hydroxylated monoclinic HfO2(-111), with 2.3 terminal OH and 2.3 bridging OH per nm², surface Hf atom (bonded to 6 O, and to F of the adsorbate; 1.6 Å below the adsorbate-free surface's top heavy atom; one of 2 alike) beside intact adsorbed BF3, coverage 0.76 per nm² by PBEsol ΔSCF on r2SCAN+rVV10 geometries (remark: its lab check passed, but had no case like this; less sure for a transition metal in a compound) => binding energy offset of the hafnium 4f7/2 photoemission peak from the substrate's own peak 0.38 eV
alpha-quartz SiO2 (P3221), C on O's site next to Ga on Si's site, charge 0, spin 1/2, about C1 symmetry, nucleus: C with 1 O at 1.38 Å, 1 Si at 1.83 Å and 1 Ga at 1.89 Å, part of the defect and with the most spin by PBEsol on HSE06 geometries => ¹³C Fermi contact term a 66.2 MHz, dipolar part of the ¹³C hyperfine interaction, (A∥ − A_iso)/2 66.9 MHz, spin density integrated over the atom's Voronoi cell 0.714 electrons
layered hexagonal (held flat) GaN with Zn on 16.7% of the cation sites and Nb on 8.33% of the cation sites, stress-free, one quasi-random Ga36Zn8Nb4N48 cell by r2SCAN+rVV10 => average Bader charge per Ga atom 1.70 e, average Bader charge per Zn atom 1.14 e, average Bader charge per Nb atom 2.39 e, average Bader charge per N atom -1.66 e
alpha-aluminum oxide (R-3c, #167), point defect Zr_Al, in its lowest form at each charge by DFT-HSE06 (remark: the supercell may bias an open shell's anisotropy; not checked against measurements) => slope of defect formation energy vs. (001) biaxial tensile strain, charge state -1, Fermi level at VBM -495 meV/%, formation energy change per unit tensile strain under [100] uniaxial stress, q = -1, E_F at the valence band maximum -174 meV/%
amorphous In-Ga-Zn-O (In:Ga:Zn = 2:1:1), O atom (bonded to 2 In and 1 Ga at 1.87 to 2.17 Å) (the lower in coupling of 2 such), defect-free, quenched sample 7 by DFT-r2SCAN (remark: such values missed their lab check; a learned potential made the glass) => nuclear quadrupole coupling constant C_Q of ¹⁷O 4.04 MHz, quadrupolar asymmetry parameter η_Q 0.69
hydroxylated tetragonal SrTiO3(001), SrO-ended, with 3.3 OH that bridge two Sr and 3.3 lattice OH per nm², etch step *Sr + *OH + HCl(g) → *Sr-Cl + H2O(g) (HCl turning OH into H2O, with its Cl going to Sr), 1.21 nm² cell by ωB97M-V//r2SCAN+rVV10 (remark: not checked against measurements; a better way to the gas may need less; no saddle was found; the surface is metastable, as it has a lower form) => overall activation energy with desorption included, taken as the largest climb from any state to a later one 1.17 eV
monoclinic Hf0.5Zr0.5O2 (P21/c) with uncompensated O vacancies on 6.25% of O sites, stress-free, one quasi-random Hf16Zr16O60 cell by DFT-HSE06 (remark: not checked against measurements) => computed bandgap (counting any defect levels) 1.4 eV
Au_ads on free-standing monolayer puckered SnS by DFT-HSE06 (remark: such sites, shapes and spins missed their lab check) => total magnetic moment (spin only) in charge state +1 0.0 μB, separation between the Au atom and its closest neighbour, S, for q = +1 2.36 Å, Au height above the top atomic layer in charge state +1 0.99 Å, Bader charge of Au for the defect in charge state +1 -0.13 e, total magnetic moment (spin only) in charge state 0 1 μB, separation between the Au atom and its closest neighbour, S, for q = 0 2.44 Å
scandium trialuminide (Al3Sc) (Pm-3m, #221), free-standing [111] NW (diameter 1.31 nm), 56 atoms per repeat, as Al42Sc14 by RPBE on rescaled r2SCAN geometries (remark: not checked against measurements) => energy per atom relative to the bulk crystal at 0 K 0.458 eV/atom, effective surface energy γ_eff at 0 K (excess energy per nominal area) 1.38 J/m²
gaseous Ge(SiMe3)Cl3⁺, doublet, cation of: trichloro(trimethylsilyl)germane by ωB97X-D3(BJ) => charge on the Ge atom from Hirshfeld population analysis (HPA) 0.43 e, Hirshfeld charge on the trimethylsilyl ligand 0.59 e, Hirshfeld charge q(Cl) per atom -0.01 e, Hirshfeld spin population ρ_spin(Ge) 0.30, Hirshfeld spin population on the trimethylsilyl ligand 0.36, spin population (Hirshfeld) of each chlorine atom 0.11
Zn-site Ti with added H close to the a-HfO2/a-InGaZn4O7 interface, 2.0 Å into the amorphous InGaZn4O7 from interface 1 by DFT-r2SCAN (remark: one site in one model; an unsure charge correction; not checked against measurements) => binding energy of H relative to a free H atom (positive if bound), Fermi level at the VBM of amorphous InGaZn4O7 4.49 eV, binding energy of H relative to a free H atom (positive if bound), Fermi level at midgap of amorphous InGaZn4O7 3.83 eV, E_bind of H (isolated-atom reference, positive = stable against loss of the atom), E_F at the amorphous InGaZn4O7 CBM 3.17 eV
second transition state of NH3-aided water attack on the silicon nitride model cluster Si(NH2)2F-NHSiH3 in aqueous solution (Si–N cleavage pathway), 3 further explicit waters, etchant at 1 mol/L, associative path; at this point: H transfer by ωB97M-V/SMD//B3LYP-D4 => Wiberg bond index (WBI) for the Si-N bond to the departing group 0.74, IAO net charge q(Si) of the central atom 1.79 e, IAO charge q(N) of the leaving atom -1.18 e
reaction AlH(N(CH3)2)* → AlH* + N(CH3)2* on Al-terminated θ-CuAl2(001) by harmonic transition-state theory on r2SCAN+rVV10//rev-vdW-DF2 (remark: the same calculation in rev-vdW-DF2 missed its lab check on barriers; the surface itself rearranges) => log10 of the forward rate constant in s⁻¹ at 200 °C 1.8, log10 of the forward rate constant in s⁻¹ at 300 °C 3.9, log10 of the forward rate constant in s⁻¹ at 400 °C 5.4, common logarithm of the rate constant of the back reaction in s⁻¹ per site, at 300 °C and unit coverages 5.6
amorphous In-Ga-Zn oxide (In:Ga:Zn = 1:2:1), Ga atom (neighbours O at 1.83, 1.84, 1.93, 1.96 and 2.20 Å; nearest metal Ga at 3.01 Å; 2.26 Å from the defect) at interstitial H (charge +1; as a hydroxyl; nearest metals Ga at 2.3 Å, Zn at 2.4 Å, Ga at 2.5 Å, Zn at 2.7 Å and Ga at 2.9 Å) by LAK ΔSCF on r2SCAN geometries (remark: not checked against measurements; a learned potential made the glass; without the cell's charged background, about 0.2 eV higher per unit of positive charge) => E_B(Ga 2p) − ⟨E_B(Ga 2p, defect-free film)⟩ 0.23 eV
clean Mo(110) surface, S atom (bonded to H and C, and to 2 Mo of the surface) of intact adsorbed BuSH, coverage 0.89 per nm² by PBEsol ΔSCF on r2SCAN+rVV10 geometries (remark: not checked against measurements; at best metastable, as a reacted form is lower) => core-level S 2p3/2 binding-energy shift (relative to S bonded to H and C in gaseous BuSH, after adding the adsorbate-free surface's work function) -0.36 eV
the aqueous cleavage of the Ga-N bond of Ga(OH)2(H2O)-NH2 (a cluster model of GaN) by HF, 3 further explicit waters, etchant at 1 mol/L, a path on which the metal first binds the new group by PBE0-D3(BJ)/SMD//B3LYP-D4 (remark: this method missed its lab check; includes the metal's uptake of water; the metal may hold too few waters) => G_rel of the reactant complex (RC) at 25 °C, with the infinitely separated reactants set to zero 9.4 kJ mol⁻¹, ΔG‡(TS1) relative to separated reactants (Ga–F formation + 3 H transfers, 25 °C) 22.1 kJ mol⁻¹, ΔG(INT) relative to isolated reactants (bond unbroken, new metal-bound group other than H₂O, T = 25 °C) -12.7 kJ mol⁻¹, G(TS2) − G(separated reactants) for the Ga–N bond-breaking step at 25 °C 31.7 kJ mol⁻¹, ΔG_PC relative to isolated reactants (T = 25 °C) -15.9 kJ mol⁻¹
interstitial H in amorphous In-Ga oxide (In:Ga = 2:1), charge -1, with H bonded to Ga at 1.72 Å, In at 1.90 Å, and 2.52 Å from the nearest O by DFT-r2SCAN (remark: a learned potential made the glass; this method's wavenumbers just missed their lab check) => harmonic ν_max of H 1577 cm⁻¹, Bader charge of H -0.46 e
tetragonal (P42/nmc) phase of Hf0.5Zr0.5O2 doped with Al on 6.25% of cation sites, with 1.56% of the O sites vacant for charge compensation, clamped to the polar phase's (001) plane at 0% biaxial strain, in its own lowest orientation, one quasi-random Hf15Zr15Al2O63 cell by r2SCAN+rVV10 (remark: the tetragonal cell is distorted, and is tetragonal only on average) => effective coordination number (ECN) of Al 4.0, mean bond length at Al sites 1.806 Å, effective coordination number (ECN) of Hf 6.1, mean bond length at Hf sites 2.108 Å, effective coordination number (ECN) of Zr 6.7, mean bond length at Zr sites 2.152 Å
amorphous In-Ga-Zn-O (In:Ga:Zn = 4:2:3), O atom (bonded to 1 In, 1 Ga and 1 Zn; 3.33 Å from the defect) at an O vacancy (charge +2; the missing O was bonded to 1 In, 1 Ga and 1 Zn; nearest metals Zn at 2.0 Å, Ga at 2.5 Å, In at 2.5 Å, Zn at 3.2 Å and Ga at 3.6 Å) by HSE06 on r2SCAN geometries (remark: such values missed their lab check; a learned potential made the glass) => nuclear quadrupole coupling constant C_Q of ¹⁷O 3.48 MHz
amorphous InGaZnO4 (cooled at 270 K/ps), O atom (bonded to 2 Ga and 1 Zn at 1.81 to 2.02 Å), defect-free, quenched sample 3 by HSE06 on r2SCAN geometries (remark: such values missed their lab check; a learned potential made the glass) => nuclear quadrupole coupling constant C_Q of ¹⁷O 5.50 MHz
Ru(0001)-(2×2) with 0.25 ML of O in hcp sites, Ga atom (in CH3Ga; bonded to C, and to 3 Ru of the surface) of reacted GaMe3 (split into CH3Ga (on Ru) and 2 × CH3 (on Ru)), coverage 0.99 per nm² by r2SCAN on r2SCAN+rVV10 geometries (remark: other products may be lower) => ground-state QTAIM charge of Ga 0.80 e, atoms-in-molecules (AIM) charge on Ga with the core vacancy present and its charge counted 0.72 e, number of electrons gained by the adsorbate on core-hole formation from Bader analysis, which overestimates the charge transfer 1.05
amorphous In-Zn mixed oxide with a molar In-to-Zn ratio of 1:3, O atom (bonded to 4 Zn; 3.50 Å from the defect) at an O vacancy (charge 0; the missing O was bonded to 1 In and 3 Zn; nearest metals Zn at 1.6 Å, Zn at 1.8 Å, In at 1.9 Å, Zn at 3.1 Å and Zn at 3.2 Å) by HSE06 on r2SCAN geometries (remark: such values missed their lab check; a learned potential made the glass; it may ionize in a larger cell; the sign means little, as η is near 1) => nuclear quadrupole coupling constant C_Q of ¹⁷O -1.98 MHz
bare TiN(100) versus amorphous SiO2 with 4.1 OH per nm², initial uptake of tricarbonyl(trimethylenemethane)ruthenium after the inhibitor HCOOH (100 Pa; a full layer wherever it stays), precursor at 10 Pa by transition-state theory on r2SCAN+rVV10 (no better than guessing on published processes) (remark: this method missed its lab check on sticking probabilities; first steps on ideal surfaces, not a film's selectivity; one patch of a glass that a learned potential made; the limits are for a further step that takes 1 s or no time; the reference surface relaxed to a lower form; the slab has a lower form; this approach missed its lab check on selectivity; uptake on SiO2 is rough; uptake on TiN(100) is rough) => lower limit of log10(uptake rate on TiN(100) / uptake rate on SiO2) at 150 °C -5.3, lower limit of log10(uptake rate on TiN(100) / uptake rate on SiO2) at 250 °C -4.1, lower limit of log10(uptake rate on TiN(100) / uptake rate on SiO2) at 350 °C -3.2, upper limit of log10 of the uptake rate on TiN(100) over that on SiO2 at 150 °C 1.9, upper limit of log10 of the uptake rate on TiN(100) over that on SiO2 at 250 °C 1.8, upper limit of log10 of the uptake rate on TiN(100) over that on SiO2 at 350 °C 1.8
the gas-phase reaction Hf(N(CH3)2)3Cp → HfH(N(CH3)2)2Cp + CH3NCH2 by PBE0-D3(BJ) (remark: not checked against measurements) => enthalpy change for the reaction at 298 K 188.3 kJ mol⁻¹, reaction entropy change, ΔS_r, at 298 K and 1 bar 171 J/(mol K)